[GLLB-SC] Ta2VNbO10 (Amm2), at 20 GPa (remark: doubtful): mh* (harmonic average over directions) = 1.216 m0